{"compound": "B1 PbSe", "system": "tungsten interstitial", "method": "DD-RSH-CAM", "remark": "this charge state isn't settled", "nearest-neighbour W–Se distance, charge state +4 [Å]": 2.46, "nearest-neighbour W–Se distance, charge state +3 [Å]": 2.45}
{"compound": "Al(CH3CH(CH3)O)(CH3)(OH) + H2O → Al(CH3CH(CH3)O)(OH)2 + CH4 (gas phase)", "method": "transition-state theory with Eckart tunneling on CCSD(T)//ωB97X-D3(BJ)", "remark": "the same calculation in ωB97M-V missed its lab check on rates", "log10 k at 100 °C (high-pressure limit, k in cm³ molecule⁻¹ s⁻¹)": -14.5, "log10 k at 200 °C (high-pressure limit, k in cm³ molecule⁻¹ s⁻¹)": -14.3, "log10 k at 300 °C (high-pressure limit, k in cm³ molecule⁻¹ s⁻¹)": -14.2, "log10 k at 400 °C (high-pressure limit, k in cm³ molecule⁻¹ s⁻¹)": -14.1}